DFT results

Task: estimate the PET-MAD-S 1.6 (machine-learned potential) result for AgCu₃S₈Sb₄ [No. 6].
Answer: compression modulus 41 GPa

Q: What does vdW-DF-C09 give for AlMn₂Mo [No. 123]?
A: The N(E) within ~0.2 eV of EF is 1.055 states/eV per atom, the mean magnitude of the group velocity on the Fermi surface is 2.125 10⁵ m/s, the spin polarization around the Fermi energy is -36.70 % and the highest spin moment of any atom is 0.321 Bohr magnetons.

Q: What does r²SCAN+rVV10 give for GeTe₄Y₅ (001) [No. 87] (6.0 Å thick film)?
A: The surface energy per unit area is 0.61 J/m^2.

Task: estimate the PBEsol result for boron replacing gallium (6-fold site) in Al₂Ga₃InSb₆ [No. 3] (1 in every 12 substituted).
Answer: average distance from the impurity site to the 6 nearest atoms 2.669 Å and relative change in volume per atom -0.525 %

Q: What does PBEsol give for a (100)-cut slab of Ba₃PtSr₂ (around 9 Å in thickness, indices relative to the ordered structure's axes, outermost Ba exchanged for Ca)?
A: The work function is 2.84 eV.

Task: estimate the DD-r²SCANH result for bismuth replacing zirconium in F₄Zr [No. 141] (1 in every 8 substituted).
Answer: calculated max. energy gap near EF 5.326 eV, calculated E_gap (HOMO-LUMO) 3.490 eV, net μ_spin per cell 1 Bohr magnetons and highest spin moment of any atom 0.241 Bohr magnetons

Q: What does r2SCAN give for Ga₂LaNiRh (100) [No. 129] (8.5 Å thick film)?
A: The N(E) within ~0.2 eV of EF is 0.683 states/eV per atom.

Task: estimate the HSEsol result for F₆GaLiTl₂ (112̄0) [No. 164] (5.9 Å thick film) (remark: doubtful: it includes the strain energy of another functional's geometry).
Answer: surface energy per unit area 0.07 J/m^2

Task: estimate the SCAN result for Ba2MgH6 [Fm-3m].
Answer: calculated band gap 2.85 eV

As measured, GdTe2Tl (R-3m) has a = 4.49, c = 24.23 Å (α-NaFeO2 type) and a density of 7.26 g/cm³ (α-NaFeO2 type, X-ray density).
Q: What does PBEsol give for GdTe₂Tl [No. 166]?
A: The a is 4.396 Å, the unit-cell parameter c is 23.97 Å, the theoretical density is 7.659 g/cc, the mean nearest-neighbour distance is 3.161 Å and the minimum nearest-neighbour distance is 3.087 Å.

Task: estimate the HSE06 result for a neutral native lanthanum interstitial in CaGe₂LaNi₄ [No. 187] (supercell size: 32 atoms, reference: pure elements) (remark: doubtful: it includes the strain energy of another functional's geometry).
Answer: defect formation enthalpy ΔHf 2.06 eV

Task: estimate the GW (G0W0@r²SCAN) result for cobalt replacing bismuth in Bi₂O₂Se [No. 139] (1 in every 10 substituted).
Answer: calculated max. energy gap near EF 1.273 eV and calculated E_gap (HOMO-LUMO) 1.273 eV

Task: estimate the HSE06 result for GeIrY₂ (010) [No. 11] (8.2 Å thick film).
Answer: work function 3.60 eV

Q: What does PET-OMAD-S (machine-learned potential) give for a neutral barium-site vacancy (4-fold site) in AuBa₃Ga [No. 69] (supercell size: 30 atoms, reference: pure elements)?
A: The defect formation enthalpy ΔHf is 1.15 eV.

Task: estimate the HSE06 result for a neutral aluminum-site vacancy in Al₂Gd₂O₇Sr [No. 139] (48 atoms/cell) (remark: doubtful).
Answer: calculated max. energy gap near EF 4.716 eV, calculated E_gap (HOMO-LUMO) 0.321 eV, net μ_spin per cell 53 Bohr magnetons and highest spin moment of any atom 6.936 Bohr magnetons

Q: What does PET-OMat-S (machine-learned potential) give for ordered Zn₀.₂Cd₀.₂Hg₀.₆S₀.₂Te₀.₈ [No. 8]?
A: The enthalpy of formation is -0.27 eV atom⁻¹.